[r2SCAN meta-GGA] Mg12RhZn6 [R-3]: states at the Fermi level per eV per atom of its element (Rh 4d) = 0.45, states at the Fermi level per eV per atom of its element (Zn 3d) = 0.005
[r2SCAN meta-GGA] CuPt6Sc [No. 123]: states at the Fermi level per eV per atom of its element (Sc 3d) = 0.47, states at the Fermi level per eV per atom of its element (Pt 5d) = 0.93, states at the Fermi level per eV per atom of its element (Cu 3d) = 0.41
[r2SCAN meta-GGA] GaIn2Zn [No. 160]: states at the Fermi level per eV per atom of its element (Zn 3d) = 0.011, states at the Fermi level per eV per atom of its element (In 5s) = 0.12, states at the Fermi level per eV per atom of its element (In 5p) = 0.32, states at the Fermi level per eV per atom of its element (Ga 4s) = 0.081, states at the Fermi level per eV per atom of its element (Ga 4p) = 0.33
[r2SCAN meta-GGA] Ga3Au8Sr3 [No. 12]: states at the Fermi level per eV per atom of its element (Sr 4d) = 0.44, states at the Fermi level per eV per atom of its element (Au 5d) = 0.079, states at the Fermi level per eV per atom of its element (Ga 4s) = 0.080, states at the Fermi level per eV per atom of its element (Ga 4p) = 0.63
[r2SCAN meta-GGA] ZrInNiS3 [No. 11]: states at the Fermi level per eV per atom of its element (Ni 3d) = 1.06, states at the Fermi level per eV per atom of its element (In 5s) = 0.099, states at the Fermi level per eV per atom of its element (In 5p) = 0.038, states at the Fermi level per eV per atom of its element (Zr 4d) = 0.17, states at the Fermi level per eV per atom of its element (S 3p) = 0.17
[r2SCAN+rVV10] Ba8As5S [No. 82]: states at the Fermi level per eV per atom of its element (Ba 5d) = 0.25, states at the Fermi level per eV per atom of its element (As 4s) = 0.006, states at the Fermi level per eV per atom of its element (As 4p) = 1.69, states at the Fermi level per eV per atom of its element (S 3p) = 0.072
[r2SCAN meta-GGA] RuHfSi2 [No. 71]: states at the Fermi level per eV per atom of its element (Hf 5d) = 0.48, states at the Fermi level per eV per atom of its element (Ru 4d) = 0.47, states at the Fermi level per eV per atom of its element (Si 3p) = 0.11
[r2SCAN meta-GGA] CdRh2Ca2 [No. 71]: states at the Fermi level per eV per atom of its element (Ca 3d) = 0.18, states at the Fermi level per eV per atom of its element (Rh 4d) = 0.88, states at the Fermi level per eV per atom of its element (Cd 4d) = 0.031
[r2SCAN meta-GGA] SrCu4Si2 [I4/mcm]: states at the Fermi level per eV per atom of its element (Sr 4d) = 0.32, states at the Fermi level per eV per atom of its element (Cu 3d) = 0.12, states at the Fermi level per eV per atom of its element (Si 3p) = 0.45
[r2SCAN meta-GGA] Sn4Cu4La7SrO24 [No. 6]: states at the Fermi level per eV per atom of its element (O 2p) = 0.14
[r2SCAN meta-GGA] Al2Zn5Au5 [No. 166]: states at the Fermi level per eV per atom of its element (Au 5d) = 0.055, states at the Fermi level per eV per atom of its element (Zn 3d) = 0.005, states at the Fermi level per eV per atom of its element (Al 3p) = 0.33
[r2SCAN+rVV10] Sn2BaSb2 [No. 166]: states at the Fermi level per eV per atom of its element (Ba 5d) = 0.003, states at the Fermi level per eV per atom of its element (Sn 5s) = 0.004, states at the Fermi level per eV per atom of its element (Sn 5p) = 0.005, states at the Fermi level per eV per atom of its element (Sb 5s) = 0.002, states at the Fermi level per eV per atom of its element (Sb 5p) = 0.008